compound, space group, case, theory, volume [Å³/atom]
Mn₆CN₂, "P3̄1m, no. 162", at 5 GPa, DFT-PBEsol, 9.2
Ga₄Te₂SeS, "R3m, no. 160", -, rev-vdW-DF2, 27.4